We ran optB86b-vdW on r2SCAN geometries on In dissolved in TiB2 [P6/mmm, #191] (chemical potentials bounded by the elemental phases or spontaneous vacancy formation, competing compounds not considered) (remark: the same calculation in r2SCAN missed its lab check; may not be converged with the cell's size; this route is in doubt) and found that its equilibrium activation energy of diffusion by Ti vacancies, from its most stable site (Ti-rich) is 10.63 eV and its equilibrium activation energy of diffusion by Ti vacancies, from its most stable site (B-rich) is 7.34 eV.

We ran r2SCAN on dissolved Cr in Ti5Si3 [P63/mcm] (rich limits set by the pure elements or spontaneous vacancies, ignoring other compounds) (remark: this method missed its lab check) and found that its equilibrium activation energy of diffusion by Ti vacancies, from its most stable site (Ti-rich) is 5.95 eV and its equilibrium activation energy of diffusion by Ti vacancies, from its most stable site (Si-rich) is 4.64 eV.

When Zr dissolved in TiSi [Pnma, #62] (chemical potentials bounded by the elemental phases or spontaneous vacancy formation, competing compounds not considered) is calculated with PBEsol on r2SCAN geometries (remark: the same calculation in r2SCAN missed its lab check), the equilibrium activation energy of diffusion by Ti vacancies, from its most stable site (Ti-rich) is 6.92 eV and the equilibrium activation energy of diffusion by Ti vacancies, from its most stable site (Si-rich) is 5.21 eV.

When Os dissolved in TiC [Fm-3m, #225] (chemical potentials bounded by the elemental phases or spontaneous vacancy formation, competing compounds not considered) is calculated with r2SCAN (remark: this method missed its lab check; this route is in doubt), the equilibrium activation energy of diffusion by Ti vacancies, from its most stable site (Ti-rich) is 10.80 eV, the equilibrium activation energy of diffusion by C vacancies, from its most stable site (Ti-rich) is 5.49 eV, the equilibrium activation energy of diffusion by Ti vacancies, from its most stable site (C-rich) is 10.00 eV and the equilibrium activation energy of diffusion by C vacancies, from its most stable site (C-rich) is 7.89 eV.